Simulation summary

[DFT (r2SCAN)] Zn2Y2Se (R-3m): mean Bader charge on yttrium atoms = 1.72 e, mean Bader charge on zinc atoms = -0.93 e, mean Bader charge on selenium atoms = -1.58 e
[DFT (r2SCAN)] IrY2LiO6 (P2_1/c): mean Bader charge on lithium atoms = 0.90 e, mean Bader charge on yttrium atoms = 2.25 e, mean Bader charge on iridium atoms = 1.95 e, mean Bader charge on oxygen atoms = -1.23 e
[r²SCAN+rVV10] SnPuK2S4 (P2/m): mean Bader charge on potassium atoms = 0.80 e, mean Bader charge on plutonium atoms = 1.91 e, mean Bader charge on tin atoms = 1.16 e, mean Bader charge on sulfur atoms = -1.17 e
[r²SCAN+rVV10] huangite (CaAl6S4O28H12): mean Bader charge on calcium atoms = 1.70 e, mean Bader charge on aluminum atoms = 2.61 e, mean Bader charge on hydrogen atoms = 0.63 e, mean Bader charge on sulfur atoms = 4.12 e, mean Bader charge on oxygen atoms = -1.48 e